DFT results

1. A-type lanthana, Si–Y complex (Si_{La}–Y_{La}), charge 0, spin 1/2, about Cs symmetry, nucleus: La with 7 O at 2.37 to 2.83 Å, 5.2 Å from the atom with the most spin: HSE (remark: this charge is never the stable one; the isotropic part lacks core polarization) isotropic hyperfine constant a_iso of ¹³⁹La -8.00 MHz, lanthanum-139 axial hyperfine parameter b (with A∥ = a + 2b) 3.27 MHz